Calculated properties

Compound	System	Functional	Remark	Result
bare Ti(0001)	Cl atom (in Cl4Mo; bonded to Mo, and to 2 Ti of the surface) of the adsorbed product of the step MoCl5 → MoCl4* + Cl*, coverage 0.84 per nm²	r2SCAN ΔSCF on r2SCAN+rVV10 geometries	not checked against measurements; the product may have lower forms	Cl 2p3/2 binding energy shift relative to Cl bonded to H in gas-phase HCl (work function of the adsorbate-free surface added) -3.10 eV; Cl 2p3/2 BE shift, initial-state part (adsorbate-free surface WF added, reference: Cl bonded to H in gas-phase HCl) 1.03 eV; electronic relaxation part of the work-function-corrected chlorine 2p3/2 XPS shift vs. Cl attached to H in HCl vapour (Φ of the adsorbate-free surface added) -4.13 eV
OH-terminated amorphous HfO2 (6.7 OH nm⁻²)	Cl atom (bonded to Ge; accepting an H bond from O; one of 3 alike) of intact adsorbed GeCl4, adsorption density 0.84 nm⁻²	r2SCAN ΔSCF on r2SCAN+rVV10 geometries	not checked against measurements; one small patch, and a learned potential made the glass; at best metastable, as a reacted form is lower	Cl 2p3/2 core-electron binding energy shift (ΔCEBE) relative to Cl bound to Ge in an isolated GeCl4 molecule -3.50 eV; Cl 2p3/2 CLS in the initial-state approximation, relative to Cl bonded to Ge in isolated GeCl4 molecules -2.23 eV; final-state term of ΔBE(Cl 2p3/2) vs. gas-phase GeCl4 (reference Cl bonded to Ge) -1.27 eV
clean Si(100)-p(2×2) surface with asymmetric dimers	Cl atom (in Cl3W; bonded to W, and to Si of the surface; one of 2 alike) of reacted WCl5 (split into Cl3W (on Si) and 2 × Cl (on Si)), adsorption density 0.85 nm⁻²	HSE06 ΔSCF on r2SCAN+rVV10 geometries	not checked against measurements; other products may be lower	Cl 2p3/2 core-electron binding energy shift (ΔCEBE) relative to Cl bound to H in an isolated HCl molecule -2.53 eV
bare (111)-oriented platinum surface	Cl atom (in Cl3Si; bonded to Si; one of 2 alike) of reacted SiHCl3 (split into Cl3Si (on Pt) and H (on Pt)), adsorption density 0.94 nm⁻²	r2SCAN ΔSCF on r2SCAN+rVV10 geometries	not checked against measurements; other products may be lower	Cl 2p3/2 binding energy shift relative to Cl bonded to Si in gas-phase SiHCl3 (work function of the adsorbate-free surface added) -2.02 eV; Cl 2p3/2 BE shift, initial-state part (adsorbate-free surface WF added, reference: Cl bonded to Si in gas-phase SiHCl3) 0.21 eV; electronic relaxation part of the work-function-corrected chlorine 2p3/2 XPS shift vs. Cl attached to Si in SiHCl3 vapour (Φ of the adsorbate-free surface added) -2.23 eV
bare (110)-oriented tungsten surface	Cl atom (in Cl3W; bonded to W, and to 2 W of the surface) of the adsorbed product of the step WCl4* → WCl3* + Cl* (earlier: WCl5 dissociates at its bond to Cl), adsorption density 0.88 nm⁻²	RPBE ΔSCF on r2SCAN+rVV10 geometries	not checked against measurements; the product may have lower forms	Cl 2p3/2 binding energy shift relative to Cl bonded to H in gas-phase HCl (work function of the adsorbate-free surface added) -3.18 eV
bare Al(111)	Cl atom (in Cl3Ti; bonded to Ti, and to Al of the surface; one of 2 alike) of the adsorbed product of the step TiCl4 → TiCl3* + Cl*, coverage 0.91 per nm²	r2SCAN ΔSCF on r2SCAN+rVV10 geometries	not checked against measurements; the product may have lower forms	Cl 2p3/2 binding energy shift relative to Cl bonded to Ti in gas-phase TiCl4 (work function of the adsorbate-free surface added) -3.01 eV; Cl 2p3/2 BE shift, initial-state part (adsorbate-free surface WF added, reference: Cl bonded to Ti in gas-phase TiCl4) -0.64 eV; electronic relaxation part of the work-function-corrected chlorine 2p3/2 XPS shift vs. Cl attached to Ti in TiCl4 vapour (Φ of the adsorbate-free surface added) -2.37 eV
bare (100)-oriented copper surface	Cl atom (bonded to B, and to 2 Cu of the surface) of intact adsorbed BCl3, adsorption density 0.99 nm⁻²	PBEsol ΔSCF on r2SCAN+rVV10 geometries	not checked against measurements	Cl 2p3/2 binding energy shift relative to Cl bonded to B in gas-phase BCl3 (work function of the adsorbate-free surface added) -2.68 eV
hydroxylated α-Al2O3(1-102) (4.1 terminal OH/nm², 4.1 bridging OH/nm²)	Cl atom (in ClH2Si; bonded to Si) of reacted SiH2Cl2 (split into ClH2Si (on O) and Cl (on Al)), adsorption density 0.82 nm⁻²	PBEsol ΔSCF on r2SCAN+rVV10 geometries	not checked against measurements; other products may be lower	Cl 2p3/2 core-electron binding energy shift (ΔCEBE) relative to Cl bound to Si in an isolated SiH2Cl2 molecule -0.58 eV
pristine AlN (10-10) facet	Cl atom (in Cl2HSi; bonded to Si, and to Al of the surface) of reacted SiHCl3 (split into Cl2HSi (on Al and N) and Cl (on Al)), adsorption density 1.08 nm⁻²	r2SCAN ΔSCF on r2SCAN+rVV10 geometries	not checked against measurements; other products may be lower	Cl 2p3/2 core-electron binding energy shift (ΔCEBE) relative to Cl bound to Si in an isolated SiHCl3 molecule -1.34 eV; Cl 2p3/2 CLS in the initial-state approximation, relative to Cl bonded to Si in isolated SiHCl3 molecules 0.24 eV; final-state term of ΔBE(Cl 2p3/2) vs. gas-phase SiHCl3 (reference Cl bonded to Si) -1.58 eV
clean (101)-oriented anatase-type TiO2 surface	Cl atom (bonded to Al) of intact adsorbed AlCl3, adsorption density 0.86 nm⁻²	r2SCAN ΔSCF on r2SCAN+rVV10 geometries	not checked against measurements	Cl 2p3/2 core-electron binding energy shift (ΔCEBE) relative to Cl bound to Al in an isolated AlCl3 molecule -2.20 eV; Cl 2p3/2 CLS in the initial-state approximation, relative to Cl bonded to Al in isolated AlCl3 molecules -1.10 eV; final-state term of ΔBE(Cl 2p3/2) vs. gas-phase AlCl3 (reference Cl bonded to Al) -1.10 eV
NiSi(010) (clean surface, Pnma indexing, b = shortest axis)	Cl atom (bonded to Si and Ni of the surface) of reacted NbCl5 (split into Cl3Nb (on Ni and Si), Cl (on Si) and Cl (on Ni and Si)), adsorption density 0.89 nm⁻²	RPBE ΔSCF on r2SCAN+rVV10 geometries	not checked against measurements; the thin slab distorts; the surface is metastable, as it has a lower form; other products may be lower	ΔE_B(Cl 2p3/2) + Φ(adsorbate-free surface), relative to the average over 5 Cl bonded to Nb in gaseous NbCl5 -2.91 eV
bare (111)-oriented rhodium surface	Cl atom (in Cl2MoO; bonded to Mo, and to Rh of the surface) of reacted MoOCl4 (split into Cl2MoO (on Rh) and 2 × Cl (on Rh)), adsorption density 1.01 nm⁻²	r2SCAN ΔSCF on r2SCAN+rVV10 geometries	not checked against measurements; other products may be lower	Cl 2p3/2 binding energy shift relative to Cl bonded to Mo in gas-phase MoOCl4 (work function of the adsorbate-free surface added) -1.92 eV; Cl 2p3/2 BE shift, initial-state part (adsorbate-free surface WF added, reference: Cl bonded to Mo in gas-phase MoOCl4) 0.56 eV; electronic relaxation part of the work-function-corrected chlorine 2p3/2 XPS shift vs. Cl attached to Mo in MoOCl4 vapour (Φ of the adsorbate-free surface added) -2.48 eV
wurtzite ZnO(10-10) face after fluorination to 11.9 F atoms per nm²	Cl atom (in Cl3Zr; bonded to Zr) of reacted ZrCl4 (split into Cl3F2Zr (with F2 from the slab, on O and Zn) and Cl (on Zn)), adsorption density 0.75 nm⁻²	r2SCAN ΔSCF on r2SCAN+rVV10 geometries	not checked against measurements; the surface is metastable, as it has a lower form; other products may be lower	Cl 2p3/2 core-electron binding energy shift (ΔCEBE) relative to Cl bound to Zr in an isolated ZrCl4 molecule -0.85 eV; Cl 2p3/2 CLS in the initial-state approximation, relative to Cl bonded to Zr in isolated ZrCl4 molecules 0.18 eV; final-state term of ΔBE(Cl 2p3/2) vs. gas-phase ZrCl4 (reference Cl bonded to Zr) -1.03 eV
bare a-InGaZnO4	Cl atom (bonded to Ta; Cl-Ta 2.26 Å; one of 2 alike) of intact adsorbed TaCl5, adsorption density 0.86 nm⁻²	PBEsol ΔSCF on r2SCAN+rVV10 geometries	not checked against measurements; one small patch, and a learned potential made the glass; partly dissociated, with a bond stretched by over 18%; a bond of the surface opens	Cl 2p3/2 binding energy shift with respect to the mean Cl bonded to Ta in the free TaCl5 molecule (5 atoms) -0.72 eV
bare In0.5Ga0.5As(110)	Cl atom (bonded to In of the surface) of reacted Cl2 (split into Cl (on In) and Cl (on As)), coverage 0.69 per nm²	HSE06 ΔSCF on r2SCAN+rVV10 geometries	not checked against measurements; the alloy is an ordered stand-in; other products may be lower	ΔBE(Cl 2p3/2) vs. Cl bonded to Cl in Cl2(g) -5.46 eV
pristine NiAl (110) facet	Cl atom (bonded to Ta, and to Al of the surface; one of 4 alike) of intact adsorbed TaCl5, adsorption density 1.08 nm⁻²	PBEsol ΔSCF on r2SCAN+rVV10 geometries	not checked against measurements	ΔE_B(Cl 2p3/2) + Φ(adsorbate-free surface), relative to the average over 5 Cl bonded to Ta in gaseous TaCl5 -2.20 eV
pristine Si0.5Ge0.5(100) with buckled dimers in a p(2×2) arrangement	Cl atom (bonded to Hf, and to Si of the surface; one of 2 alike) of intact adsorbed HfCl4, adsorption density 0.82 nm⁻²	PBEsol ΔSCF on r2SCAN+rVV10 geometries	not checked against measurements; one random arrangement of the alloy	Cl 2p3/2 core-electron binding energy shift (ΔCEBE) relative to Cl bound to Hf in an isolated HfCl4 molecule -1.51 eV
Mo(110), with half a layer of O in threefold hollows (2×1)	Cl atom (bonded to Ta, and to 2 Mo of the surface; one of 2 alike) of intact adsorbed TaCl5, coverage 0.89 per nm²	PBEsol ΔSCF on r2SCAN+rVV10 geometries	not checked against measurements; at best metastable, as a reacted form is lower	ΔE_B(Cl 2p3/2) + Φ(adsorbate-free surface), relative to the average over 5 Cl bonded to Ta in gaseous TaCl5 -1.87 eV
pristine (-111) facet of m-ZrO2	Cl atom (in Cl5W; bonded to W; Cl-W 2.27 Å; one of 2 alike) of reacted WCl6 (split into Cl5W (on O and Zr) and Cl (on Zr)), adsorption density 0.75 nm⁻²	PBEsol ΔSCF on r2SCAN+rVV10 geometries	not checked against measurements; other products may be lower; less sure, as electrons probably drifted into a level that the hole pulls down	Cl 2p3/2 core-electron binding energy shift (ΔCEBE) relative to Cl bound to W in an isolated WCl6 molecule -1.11 eV
clean (111) facet of bixbyite-structured In2O3	Cl atom (in Cl3Zr; bonded to Zr, and to In of the surface; one of 2 alike) of reacted ZrCl4 (split into Cl3Zr (on In and O) and Cl (on In)), adsorption density 0.56 nm⁻²	HSE06 ΔSCF on r2SCAN+rVV10 geometries	not checked against measurements; other products may be lower	Cl 2p3/2 core-electron binding energy shift (ΔCEBE) relative to Cl bound to Zr in an isolated ZrCl4 molecule -2.23 eV
clean h-La2O3(0001) surface	Cl atom (bonded to Hf, and to La of the surface; one of 2 alike) of intact adsorbed HfCl4, adsorption density 0.83 nm⁻²	HSE06 ΔSCF on r2SCAN+rVV10 geometries	not checked against measurements; a little less sure, as it converged slowly	Cl 2p3/2 core-electron binding energy shift (ΔCEBE) relative to Cl bound to Hf in an isolated HfCl4 molecule -2.62 eV
0.25 ML O(fcc)/Ir(111)-(2×2)	Cl atom (bonded to Ge; 2.1 Å above the adsorbate-free surface's top heavy atom; one of 2 alike) of intact adsorbed GeCl4, adsorption density 0.98 nm⁻²	r2SCAN ΔSCF on r2SCAN+rVV10 geometries	not checked against measurements; at best metastable, as a reacted form is lower	Cl 2p3/2 binding energy shift relative to Cl bonded to Ge in gas-phase GeCl4 (work function of the adsorbate-free surface added) -2.54 eV; Cl 2p3/2 BE shift, initial-state part (adsorbate-free surface WF added, reference: Cl bonded to Ge in gas-phase GeCl4) -0.31 eV; electronic relaxation part of the work-function-corrected chlorine 2p3/2 XPS shift vs. Cl attached to Ge in GeCl4 vapour (Φ of the adsorbate-free surface added) -2.23 eV
bare Co(0001)	Cl atom (bonded to Ti, and to 2 Co of the surface; one of 2 alike) of intact adsorbed TiCl4, coverage 1.19 per nm²	r2SCAN ΔSCF on r2SCAN+rVV10 geometries	not checked against measurements	Cl 2p3/2 binding energy shift relative to Cl bonded to Ti in gas-phase TiCl4 (work function of the adsorbate-free surface added) -2.07 eV; Cl 2p3/2 BE shift, initial-state part (adsorbate-free surface WF added, reference: Cl bonded to Ti in gas-phase TiCl4) 0.49 eV; electronic relaxation part of the work-function-corrected chlorine 2p3/2 XPS shift vs. Cl attached to Ti in TiCl4 vapour (Φ of the adsorbate-free surface added) -2.56 eV
bare (110)-oriented tantalum surface	Cl atom (bonded to Hf, and to 3 Ta of the surface; one of 2 alike) of intact adsorbed HfCl4, adsorption density 0.81 nm⁻²	r2SCAN ΔSCF on r2SCAN+rVV10 geometries	not checked against measurements; partly dissociated, with a bond stretched by over 18%	Cl 2p3/2 binding energy shift relative to Cl bonded to Hf in gas-phase HfCl4 (work function of the adsorbate-free surface added) -1.30 eV; Cl 2p3/2 BE shift, initial-state part (adsorbate-free surface WF added, reference: Cl bonded to Hf in gas-phase HfCl4) 1.59 eV; electronic relaxation part of the work-function-corrected chlorine 2p3/2 XPS shift vs. Cl attached to Hf in HfCl4 vapour (Φ of the adsorbate-free surface added) -2.89 eV
germanium (100) surface (2×1) whose dimers each carry one hydrogen atom and one OH group, with all the groups on the same side of the row	Cl atom (bonded to Ge of the surface; accepting an H bond from O) of reacted HCl (split into Cl (on Ge) and H2O (with OH from the slab, with no bond to the surface)), adsorption density 0.78 nm⁻²	PBEsol ΔSCF on r2SCAN+rVV10 geometries	not checked against measurements; other products may be lower	Cl 2p3/2 core-electron binding energy shift (ΔCEBE) relative to Cl bound to H in an isolated HCl molecule -3.87 eV
β-Ga2O3 (010) surface without adsorbates	Cl atom (bonded to 2 Ga of the surface) of reacted BCl3 (split into BCl2 (on Ga and O) and Cl (on Ga)), adsorption density 0.73 nm⁻²	HSE06 ΔSCF on r2SCAN+rVV10 geometries	not checked against measurements; the surface is metastable, as it has a lower form; other products may be lower	Cl 2p3/2 core-electron binding energy shift (ΔCEBE) relative to Cl bound to B in an isolated BCl3 molecule -1.69 eV
β-Si3N4(0001) with 6.0 F and 6.0 NH per nm²	Cl atom (bonded to Ta; Cl-Ta 2.24 Å) of intact adsorbed TaCl5, adsorption density 0.67 nm⁻²	PBEsol ΔSCF on r2SCAN+rVV10 geometries	not checked against measurements	Cl 2p3/2 binding energy shift with respect to the mean Cl bonded to Ta in the free TaCl5 molecule (5 atoms) -0.47 eV
α-quartz SiO2(10-10) with 7.6 vicinal silanols per nm²	Cl atom (bonded to Zr; one of 4 alike) of intact adsorbed ZrCl4, adsorption density 0.76 nm⁻²	HSE06 ΔSCF on r2SCAN+rVV10 geometries	not checked against measurements	Cl 2p3/2 core-electron binding energy shift (ΔCEBE) relative to Cl bound to Zr in an isolated ZrCl4 molecule -1.26 eV